[RPBE on rescaled r²SCAN geometries] RhAl (Pm-3m), freestanding [100]-oriented nanowire, 1.16 nm in diameter,, Al12Rh12 per period, 24 atoms in total (remark: not checked against measurements): excess energy over the bulk crystal (0 K) = 0.565 eV/atom, excess energy per nominal surface area (0 K) = 1.94 J/m²
[r2SCAN meta-GGA] MoSi2 (I4/mmm), freestanding [110]-oriented nanowire, 0.58 nm in diameter,, Mo3Si6 per period, 9 atoms in total (remark: not checked against measurements; partly reconstructed from the ideal cut): excess energy over the bulk crystal (0 K) = 1.379 eV/atom, excess energy per nominal surface area (0 K) = 2.40 J/m²
[r2SCAN meta-GGA] W (Im-3m), free-standing 0.62 nm diameter [100] nanowire, 6 atoms per repeat (remark: not checked against measurements): excess energy over the bulk crystal (0 K) = 2.356 eV/atom, excess energy per nominal surface area (0 K) = 3.66 J/m²
[r2SCAN meta-GGA] Al3Sc (Pm-3m), freestanding 1.18-nm-thick (111)-oriented thin film, 5 ML thick (remark: not checked against measurements): excess energy over the bulk crystal (0 K) = 0.245 eV/atom, excess energy per nominal surface area (0 K) = 1.36 J/m²
[r²SCAN on rescaled PBEsol geometries] Pt (Fm-3m), freestanding 0.23-nm-thick (111)-oriented thin film, 1-atomic-layer slab (remark: not checked against measurements): excess energy over the bulk crystal (0 K) = 1.353 eV/atom, excess energy per nominal surface area (0 K) = 1.61 J/m²
[RPBE on rescaled r²SCAN geometries] Ag (Fm-3m), freestanding 0.73-nm-thick (110)-oriented thin film, 5 ML thick (remark: not checked against measurements): excess energy over the bulk crystal (0 K) = 0.205 eV/atom, excess energy per nominal surface area (0 K) = 0.66 J/m²
[PBEsol on rescaled r²SCAN geometries] Au (Fm-3m), freestanding 0.95-nm-thick (111)-oriented thin film, 4 ML thick (remark: not checked against measurements): excess energy over the bulk crystal (0 K) = 0.223 eV/atom, excess energy per nominal surface area (0 K) = 0.99 J/m²
[RPBE on rescaled r²SCAN geometries] WC (P-6m2), freestanding [2-1-10]-oriented nanowire, 0.85 nm in diameter,, W8C8 per period, 16 atoms in total (remark: not checked against measurements): excess energy over the bulk crystal (0 K) = 1.135 eV/atom, excess energy per nominal surface area (0 K) = 3.67 J/m²
[PBEsol on rescaled r²SCAN geometries] Al (Fm-3m), free-standing 1.27 nm diameter [111] nanowire, 55 atoms per repeat (remark: not checked against measurements): excess energy over the bulk crystal (0 K) = 0.376 eV/atom, excess energy per nominal surface area (0 K) = 1.19 J/m²
[r2SCAN meta-GGA] Ta (Im-3m), freestanding [100]-oriented nanowire, 1.32 nm in diameter,, 25 atoms per unit cell (remark: not checked against measurements; magnetic here, unlike the bulk, perhaps spuriously): excess energy over the bulk crystal (0 K) = 0.928 eV/atom, excess energy per nominal surface area (0 K) = 2.71 J/m²
[RPBE on rescaled r²SCAN geometries] TaN (P-6m2), freestanding [10-10]-oriented nanowire, 1.23 nm in diameter,, Ta28N28 per period, 56 atoms in total (remark: not checked against measurements): excess energy over the bulk crystal (0 K) = 0.641 eV/atom, excess energy per nominal surface area (0 K) = 2.88 J/m²
[r2SCAN meta-GGA] CoSi2 (Fm-3m), freestanding [100]-oriented nanowire, 1.2 nm in diameter,, Co16Si32 per period, 48 atoms in total (remark: not checked against measurements; magnetic here, unlike the bulk, perhaps spuriously): excess energy over the bulk crystal (0 K) = 0.564 eV/atom, excess energy per nominal surface area (0 K) = 2.17 J/m²